[PBEsol+DMFT] Zn₂Au₅Mn [Pbam, #55]: largest lasting moment of a d shell in the paramagnet = 3.673 μB, largest instantaneous moment of a d shell = 3.776 μB